With HSE06, we obtain for Sc6WO12 (R-3) a calculated direct band gap of 4.93 eV, a calculated SOC-corrected band gap of 4.72 eV, a calculated density of 5.00 g/cm^3 and a decomposition energy ΔE_d (compound minus competing phases) of 5 meV/atom.